DFT results

When PH4Br (P4/nmm) is calculated with r2SCAN+rVV10, the magnetic moment per atom is 0.00 μB per atom.
We ran r2SCAN+rVV10 on In4SeCl2 (Cc) and found that its magnetic moment per atom is 0.00 μB per atom.
When ordered Rb0.25K0.25Na0.5Te (P-6m2) is calculated with r2SCAN, the magnetic moment per atom is 0.00 μB per atom.
When La2Ir2Si2I (I4/mmm) is calculated with r2SCAN+rVV10, the magnetic moment per atom is 0.00 μB per atom.
We ran r2SCAN on BaPt (Cmcm) and found that its magnetic moment per atom is 0.00 μB per atom.
We ran r2SCAN+rVV10 on Cu2FeGaTe4 (I-4) and found that its magnetic moment per atom is 0.00 μB per atom.
We ran r2SCAN on Na3AsS3 (R3c) and found that its magnetic moment per atom is 0.00 μB per atom.
When Mg5Pd (P4/mmm) is calculated with r2SCAN, the magnetic moment per atom is 0.00 μB per atom.
We ran r2SCAN on ScCuGe (P4/nmm) and found that its magnetic moment per atom is 0.00 μB per atom.
When Yb4As2O (I4/mmm) is calculated with r2SCAN, the magnetic moment per atom is 0.00 μB per atom.
We ran r2SCAN on CaY2H4O2 (P-3m1) and found that its magnetic moment per atom is 0.00 μB per atom.
We ran r2SCAN+D4 on Cu2ZrBr6 (R-3) and found that its magnetic moment per atom is 0.00 μB per atom.